DFT results

| Formula | Symmetry | Method | Remark | ΔE_mix vs. R3m Cd2SeTe and R3m Cd2STe [meV/atom] |
|---|---|---|---|---|
| Cd8Se3STe4 | Pm, #6 | MS1 | doubtful: it includes the strain energy of another functional's geometry | 0.675 |
| Cd8SeS3Te4 | Pm, #6 | MS1 | doubtful: it includes the strain energy of another functional's geometry | 0.488 |